DFT results

| crystal | space group | theory | volume [Å³ per atom] |
|---|---|---|---|
| orthorhombic Ca$_{6}$Pd$_{5}$Zn | Immm | r²SCAN | 22.0 |
| rhombohedral Sc$_{4}$Ru$_{2}$PdIn | R$\bar{3}$m | r²SCAN | 17.9 |
| monoclinic La$_{2}$IrGe$_{2}$ | C2/m | r²SCAN | 23.9 |
| hexagonal Mg$_{3}$Ni$_{2}$Ir$_{3}$B | P$\bar{6}$2m | r²SCAN | 13.0 |
| tetragonal Tl$_{4}$CrBr$_{6}$ | P4/mnc | r2SCAN+U+rVV10 | 30.6 |
| RbBaNpS4 | I4mm | r2SCAN+rVV10 | 30.4 |
| Na3Y2InO6 | C2/m | r²SCAN | 13.3 |
| orthorhombic Sc$_{4}$SbSe$_{2}$ | Cmcm | r²SCAN | 22.3 |
| rhombohedral RbTcCl$_{6}$ | R$\bar{3}$m | r2SCAN+rVV10 | 26.1 |
| orthorhombic CaYPt$_{2}$ | Amm2 | r²SCAN | 22.4 |
| cubic Sc$_{6}$In$_{2}$O | Fm$\bar{3}$m | r²SCAN | 20.1 |
| YMn2S4 | P-1 | r²SCAN | 21.7 |
| tetragonal EuNiOSe | P4/nmm | r²SCAN | 17.1 |
| monoclinic Rb$_{2}$K$_{2}$IrO$_{4}$ | C2/m | r²SCAN | 20.3 |
| Ti4In3Ga | P4/mmm | r²SCAN | 18.2 |
| monoclinic BiUS$_{4}$ | P2/m | r2SCAN+rVV10 | 26.9 |